Task: estimate the MACE-MPA-0 (machine-learned potential) result for WAg (Pm-3m) (at 6 GPa) (remark: without LO-TO splitting).
Answer: highest zone-center phonon 164 cm⁻¹

Q: What does DFT (PBEsol) give for VRuFeIn (F-43m)?
A: The volume is 13.8 Å³ per atom.